thermal ALD of Ir on Ir(100) from Ir(MeCp)(chd), then HCOOH, doses: 10 Pa for 2 s then 100 Pa for 10 s, with 5 s purges, chd: 1,3-cyclohexadiene / a mean-field microkinetic model on rev-vdW-DF2 (worse than guessing on published processes) (remark: this model missed its lab check; the precursor already loosens a ligand as it lands; the model has no sink for the precursor's carbon, so any that stays limits growth; no growth of Ir, with solid C favoured; that may be false, as this functional puts deposition too far uphill) / net growth per cycle (GPC) of Ir at 100 °C: 0.00 atoms/nm² / net growth per cycle (GPC) of Ir at 200 °C: 0.00 atoms/nm²